Simulation summary

Within PET-OMAD-S (machine-learned potential), H-phase Ti2AlC is found to have an enthalpy of formation of -0.76 eV per atom.
SnGe (Pmna, No. 53) (under biaxial strain of +0.5% in the (001) plane) was studied in GFN1-xTB (tight binding), where its atomic volume equals 28.4 A^3/atom.
Experiment gives TiN (Fm-3m) a shear modulus of 173 GPa (Brillouin scattering), a Young's modulus of 440 GPa, a C11 of 625 GPa (cubic) and a C12 of 165 GPa (cubic). Within DFT-PBEsol, rock salt titanium nitride (Fm-3m, No. 225) is found to have a density of states within about 0.2 eV of the Fermi energy of 0.403 states/eV per atom, a ⟨v_F⟩ of 7.337 10⁵ m/s, a Voigt–Reuss–Hill shear modulus of 199.1 GPa, a Hill Young's modulus E_H of 490.1 GPa, an elastic stiffness coefficient c11 of 645.1 GPa and an elastic stiffness coefficient c12 of 132.3 GPa.
ZnSnO3 (Ibam) was studied in MACE-MPA-0 (machine-learned potential) (remark: without LO-TO splitting), where its highest-frequency Γ mode without LO–TO splitting equals 786 cm⁻¹.
Within MACE-MPA-0 (machine-learned potential), Hf3TiO8 (Pm-3m) is found to have an enthalpy of formation of -3.46 eV per atom.
Within DFT-r2SCAN, TiPtAl2 (Fm-3m, No. 225) (same cell size and shape as TiNiAl2) is found to have a density of states within about 0.2 eV of the Fermi energy of 0.435 states/eV per atom, a ⟨v_F⟩ of 4.324 10⁵ m/s, a degree of spin polarisation around E_F of 82.52 %, a Voigt–Reuss–Hill shear modulus of 92.54 GPa, a Hill Young's modulus E_H of 241.3 GPa and an elastic stiffness coefficient c11 of 287.5 GPa.
Sr2RuNbO6 (I4/m) (-1.5% biaxial strain in the (001) plane) was studied in DFT-HSE06, where its maximum local spin moment equals 0.607 μ_B.
Within PET-OMAD-S (machine-learned potential), tantalum nitride (P63/mmc, No. 194) (same cell size and shape as MoN) is found to have a minimum optical phonon frequency ω_min at the Γ point (imaginary modes negative) of 106.6 cm⁻¹.